Calculated properties

Compound	Symmetry	System	Theory	Remark	Energy of formation [eV]
HfZr5N6	P-6m2	neutral N vacancy (site 1 of 3), 48-atom cell, from the pure elements	BEEF-vdW	doubtful: it includes the strain energy of another functional's geometry	3.19
Ir3Cr	P6_3/mmc	neutral point defect Ir_{Cr}, Ir-rich environment, 24 atoms per supercell	r2SCAN-L	doubtful: it includes the strain energy of another functional's geometry	0.51